First-principles data

[r2SCAN] CsNaTiO3 (cesium sodium titanium oxide) in No. 63 (remark: without LO-TO splitting): highest Γ-point phonon frequency = 807 cm⁻¹
[r2SCAN] Zr6N in P-31m: highest phonon energy ħω_max = 60 meV